r2SCAN run on Sc₄NbZn₅ in P4/mmm finished: interband ε_2 at 0.5 eV = 30, interband ε_2 at 0.75 eV = 16, interband ε_2 at 1 eV = 15, interband ε_2 at 1.25 eV = 21, interband ε_2 at 1.5 eV = 22, interband ε_2 at 2 eV = 18
r2SCAN run on Ta₄GaSi in P4/mcc finished: interband ε_2 at 3 eV = 18, interband ε_2 at 5 eV = 9.9
r2SCAN run on Mg₇Pd₂Ag in P3m1 finished: interband ε_2 at 3 eV = 5.6, interband ε_2 at 5 eV = 1.9
r2SCAN run on PrPdIn in P-62m finished: interband ε_2 at 0.5 eV = 50, interband ε_2 at 0.75 eV = 33, interband ε_2 at 1 eV = 28, interband ε_2 at 1.25 eV = 25, interband ε_2 at 1.5 eV = 18, interband ε_2 at 2 eV = 18
r2SCAN run on Ca₃Au₂Zn₂P₄ in P-3m1 finished: interband ε_2 at 3 eV = 14, interband ε_2 at 5 eV = 8.3
r2SCAN run on UPuRuPd in F-43m finished: interband ε_2 at 0.5 eV = 77, interband ε_2 at 0.75 eV = 69, interband ε_2 at 1 eV = 60, interband ε_2 at 1.25 eV = 62, interband ε_2 at 1.5 eV = 59, interband ε_2 at 2 eV = 44
r2SCAN run on La₃AcH₈ in Pm-3m finished: interband ε_2 at 3 eV = 2.6, interband ε_2 at 5 eV = 5.6
r2SCAN run on Sc₂CoPd in P4/mmm finished: interband ε_2 at 3 eV = 12, interband ε_2 at 5 eV = 10
r2SCAN run on Ti₄AuAlN₂ in P-6m2 finished: interband ε_2 at 0.5 eV = 51, interband ε_2 at 0.75 eV = 57, interband ε_2 at 1 eV = 44, interband ε_2 at 1.25 eV = 35, interband ε_2 at 1.5 eV = 33, interband ε_2 at 2 eV = 18
r2SCAN run on Bi2AuO5 in P4/ncc finished: interband ε_2 at 3 eV = 2.5, interband ε_2 at 5 eV = 9.3
r2SCAN run on Sr₃In₉Sn₂ in Immm finished: interband ε_2 at 3 eV = 13, interband ε_2 at 5 eV = 3.3
r2SCAN run on MgHf₂Pt₃ in Imma finished: interband ε_2 at 3 eV = 6.2, interband ε_2 at 5 eV = 14